First-principles data

compound & system & theory & total spin-up minus spin-down population of the Ga atoms [electrons] & total spin-up minus spin-down population of the H atoms [electrons] & total spin-up minus spin-down population of the Mn atoms [electrons] & total spin-up minus spin-down population of the N atoms [electrons] \\
\hline
hexagonal GaN & $\mathrm{H_{i}}$–$\mathrm{Mn_{Ga}}$ center, q = 0, S = 5/2, approximately C_3v symmetry & DD-PBE0 on HSE06 geometries & 0.10 & 0.12 & 4.36 & 0.41 \\